DFT results

Task: estimate the r2SCAN ΔSCF on r2SCAN+rVV10 geometries result for a surface Si atom (bonded to F and 2 Si, and to F of the adsorbate; 1.4 Å below the adsorbate-free surface's top heavy atom; one of 2 alike) beside reacted XeF2 (split into Xe (with no bond to the surface) and 2 × F (on Si)) on Si(100)-(2×1) with two F atoms per dimer, one at each end (coverage 0.85 per nm²) (remark: its lab check passed, but had no case like this; other products may be lower).
Answer: Si 2p3/2 BE (vs. E_vac of the adsorbate-free surface, one-point calibration to experiment) 107.76 eV, Si 2p3/2 CLS relative to the substrate component 2.22 eV, Si 2p3/2 XPS shift due to initial-state effects, measured from the substrate's own peak 1.27 eV and final-state relaxation term in BE(Si 2p3/2) − BE(substrate Si 2p3/2) 0.95 eV